## amorphous form of InGaZnO$_{4}$, In atom (bonded to 5 O; 3.82 Å from the defect) at interstitial H (charge -1; as H on metal; nearest metals Zn at 1.6 Å, Ga at 1.9 Å, Zn at 2.7 Å, Zn at 3.0 Å and Zn at 3.6 Å)
HSE06 on r2SCAN geometries results
remark: such values missed their lab check, which had only other elements; a learned potential made the glass; usually not the lowest form at this charge
quadrupole coupling C_Q of ¹¹⁵In: 201 MHz

## an isolated pair of neutral V and Tc atoms, lowest electronic state found, spin-unrestricted
scalar-relativistic r2SCAN results
expectation value of S² (0.6 Å apart): 2.01
expectation value of S² (0.7 Å apart): 0.00
expectation value of S² (0.8 Å apart): 0.00
expectation value of S² (0.9 Å apart): 0.00
expectation value of S² (1 Å apart): 0.00
expectation value of S² (1.1 Å apart): 0.00

## aqueous-phase rupture of the Si–O linkage by H2O in aluminum silicate modeled as the cluster Si(OH)$_{3}$-OAl(OH)$_{2}$(H$_{2}$O), associative route in pure H₂O, 3 explicit waters in addition to the reactants
LC-ωPBE-D3(BJ)/SMD//B3LYP-D4 results
remark: this method missed its lab check; includes the metal's uptake of water; the metal may hold too few waters; forms with a further bridge, which can be much lower, were left out
Gibbs energy of the reactant complex relative to the separated reactants (25 °C): -17.4 kJ/mol
Gibbs energy of the first transition state relative to the separated reactants (Si-O forms and H transfer, 25 °C): 56.6 kJ/mol
Gibbs energy of the first intermediate relative to the separated reactants (adduct, 25 °C): 53.1 kJ/mol
Gibbs energy of the second transition state relative to the separated reactants (2 H transfers, 25 °C): 61.7 kJ/mol
Gibbs energy of the second intermediate relative to the separated reactants (adduct, 25 °C): 43.0 kJ/mol
Gibbs energy of the third transition state relative to the separated reactants (Si-O breaks, 25 °C): 48.7 kJ/mol

## TiN(111) with a complete O monolayer at the would-be N positions and 1/3 ML of H bound to O, surface O atom (bonded to 3 Ti; accepting an H bond from F; 0.1 Å below the adsorbate-free surface's top heavy atom) beside reacted ClF3 (split into Cl (on Ti), 2 × F (on Ti) and HF (with H from the slab, with no bond to the surface)), at a coverage of 1.08/nm²
RPBE ΔSCF on r2SCAN+rVV10 geometries results
remark: its lab check passed, but had no case like this; an idealized termination; other products may be lower
core-level O 1s binding energy (from the Fermi level, calibrated to one measured line): 530.07 eV

## Pd in place of one Si atom in the top plane of the Ni/Si-terminated NiSi(111) surface, axes b < a < c
BEEF-vdW on rescaled rev-vdW-DF2 geometries results
remark: the same calculation in rev-vdW-DF2 missed its lab check on pure metals
substitution energy (Pd taken from solid Pd, Si returned to solid Si): 0.32 eV
segregation energy (from the like site 4.9 Å deep, negative if this site is favored): -0.87 eV

## alpha-quartz silica (P3$_{2}$21), phosphorus replacing oxygen (PO), charge 0, spin 1/2, about C1 symmetry, nucleus: O with 2 Si at 1.61 Å, 3.08 Å from the atom with the most spin
DFT-HSE06 results
principal ¹⁷O hyperfine value (smallest in size): -10.8 MHz
principal ¹⁷O hyperfine value (middle in size): -10.8 MHz
principal ¹⁷O hyperfine value (largest in size): -18.7 MHz
core-polarization part of the isotropic ¹⁷O hyperfine coupling: 1.77 MHz

## thin Ta layer, melted and quenched, on top of an fcc-Al(111) surface, layer areal density 29 atoms/nm², average of 2 samples, 111 Å² in-plane cell
LAK + Boltzmann transport results
remark: the same calculation in r2SCAN missed its lab check; a learned potential made the layer; so thin a layer can crystallize, which makes the result depend on the cell
diffuseness 1 - p of electron scattering (share of drift momentum lost, 0 if specular): 0.947
added resistivity times thickness per surface of a thick film: 9.16 μΩ cm nm

## hydroxylated ($\bar{1}$11) surface of monoclinic ZrO$_{2}$, with 4.5 bridging OH groups per nm², reaction Ru(tmm)(CO)3 → Ru(tmm)(CO)2* + CO (Ru(tmm)(CO)3 = tricarbonyl(trimethylenemethane)ruthenium) at a full inhibitor layer of aniline (bound by aniline + OH* → C6H6N* + H2O; 2.3 per nm²), 10 Pa gas pressure, 1.33 nm² cell
transition-state theory on HSE06-D3(BJ)//r2SCAN+rVV10 results
remark: not checked against measurements; with estimated vibrations
log10 of the rate constant of the reaction from the adsorbed state in s⁻¹ (250 °C): -9.1

## bare RuAl(110), N atom (bonded to 2 H, and to 2 Ru of the surface) of intact adsorbed NH2, coverage 1.00 per nm²
r2SCAN+rVV10 results
shortest bond length N-H: 1.01 Å
longest bond length N-H: 1.02 Å
bond length N-Ru (to the surface): 2.09 Å
height above the adsorbate-free surface's top heavy atom: 1.7 Å

## diamond cubic Si (Fd-3m), Tc on Si's site, in its lowest form at each charge
DD-r2SCAN results
isotropic principal value of the elastic dipole (positive if it expands the crystal) (charge -1, Fermi level at the valence band top): -0.3 eV

## the first transition state in the aqueous cleavage of the Si-N bond of Si(OSiH3)3-NHSiH3 (a cluster model of silicon oxynitride) by OH⁻, 3 further explicit waters, etchant at 1 mol/L, associative path; at this point: Si-O forms
ωB97M-V/SMD//B3LYP-D4 results
Si-N Wiberg bond order (bond to the leaving group): 0.79
intrinsic atomic orbital charge on the central Si: 1.85 e
intrinsic atomic orbital charge on the leaving N: -1.18 e
Si-O Wiberg bond order (forming bond): 0.15

## interstitial nitrogen beneath the stepped Mo(321) surface, 1.8 N atoms/nm², lowest-energy site within 2.15 Å below the surface
r2SCAN+rVV10 on rescaled rev-vdW-DF2 geometries results
remark: the same calculation in rev-vdW-DF2 missed its lab check on pure metals
absorption energy (N taken from gaseous NH3 minus 3/2 H2, negative if exothermic): 0.88 eV
energy relative to N on the surface: 1.59 eV

## gas-phase ion-pair formation e⁻ + CH2OMe → HCHO⁺ + CH3⁻ + e⁻, parent molecule: methoxymethyl radical
CCSD(T)//ωB97X-D3(BJ) results
remark: not checked against measurements
thermochemical threshold energy at 0 K: 11.09 eV

## C$_{2}$H$_{4}$ adlayer on Si-terminated MnP-type RhSi(011) (b < a < c), slab area 1.58 × 10⁻¹⁴ cm² per cell
optB88-vdW//rev-vdW-DF2 results
remark: not checked against measurements; lies above a mixture of thinner and denser layers in rev-vdW-DF2
mean adsorption energy per adsorbate (negative if bound) (1.9 per nm²): -1.04 eV
mean adsorption energy per adsorbate (negative if bound) (2.5 per nm²): -0.94 eV
mean adsorption energy per adsorbate (negative if bound) (3.8 per nm²): -0.93 eV

## wurtzite Al0.75Sc0.25N with Gd on 16.7% of the cation sites, stress-free, one quasi-random Al28Sc12Gd8N48 cell, lowest unconstrained path found for polarization reversal in 48 formula units
HSE06 on r2SCAN+rVV10 geometries results
remark: 4f levels left out
calculated band gap (at the transition state): 3.65 eV

## BN (F-43m), Si on B's site
DD-RSH-CAM results
remark: this method missed its lab check
transition level above valence band (+1/-1): 6.24 eV
transition level below conduction band (+1/-1): 0.30 eV